Simulation summary

TaMo3S7Se in #156 / r2SCAN+D3(BJ)+SOC / average DOS within approximately ±0.4 eV of the Fermi level: 0.180 states/eV per atom
Ca2Ni3AlSi4 in #115 / SCAN+rVV10 / average DOS within approximately ±0.4 eV of the Fermi level: 0.388 states/eV per atom
Mg2Si in #62, point defect Ag_Mg (12-fold site), 1 out of 16 / PBEsol / average DOS within approximately ±0.4 eV of the Fermi level: 0.256 states/eV per atom
CaRhAl5 in #123, point defect La_Ca, 1 out of 4 / HSE06 / average DOS within approximately ±0.4 eV of the Fermi level: 0.264 states/eV per atom
C14 TaCo2 / HSE06 / average DOS within approximately ±0.4 eV of the Fermi level: 0.436 states/eV per atom / electron spin polarization in an energy window around E_F: 8.33 % / max. atomic spin moment m_s: 2.211 μB
ScNiZn3 in #221, neutral point defect Zn_Ni, 30-atom supercell / r2SCAN / average DOS within approximately ±0.4 eV of the Fermi level: 0.444 states/eV per atom
TiNb3Ir4Co4 in Imm2 / PBEsol / average DOS within approximately ±0.4 eV of the Fermi level: 0.713 states/eV per atom / maximum phonon frequency at Γ (simulation cell): 276.8 cm⁻¹ / ΔH_mix relative to NbIrCo (P63/mmc) and TiIrCo (P63/mmc): -5.170 meV per atom
lautite (CuAsS) in Pnma / r2SCAN-L / average DOS within approximately ±0.4 eV of the Fermi level: 0.083 states/eV per atom
Ta4FeP in #124 / MS-PBEl / average DOS within approximately ±0.4 eV of the Fermi level: 0.784 states/eV per atom
LaRhAl4Si2 in #123, neutral point defect V_Rh, 32-atom supercell / r2SCAN / average DOS within approximately ±0.4 eV of the Fermi level: 0.346 states/eV per atom
Ni2AuGa in P4/mmm, Ge substituting for Ga, 1 in 8 / BEEF-vdW (remark: doubtful: the average over energy may be far from the value at the Fermi level itself, and can even change the other way) / average DOS within approximately ±0.4 eV of the Fermi level: 0.446 states/eV per atom
AlB2-type MgB2 in P6/mmm, Be substituting for Mg, 1 in 24 / HSE06 / average DOS within approximately ±0.4 eV of the Fermi level: 0.170 states/eV per atom
Y9In3O2 in #164, point defect Cd_In (site 1 of 2), 1 out of 6 / LDA / average DOS within approximately ±0.4 eV of the Fermi level: 0.778 states/eV per atom
fcc Zr / HSE06 / average DOS within approximately ±0.4 eV of the Fermi level: 1.182 states/eV per atom
Mg3In2Sn3 in #2, point defect Bi_Sn (next to 4 In, 6 Mg and 2 Sn), 1 out of 12 / AM05 / average DOS within approximately ±0.4 eV of the Fermi level: 0.425 states/eV per atom
PtPdCuSn in #119, point defect Co_Pt, 1 out of 8 / PBEsol / average DOS within approximately ±0.4 eV of the Fermi level: 0.379 states/eV per atom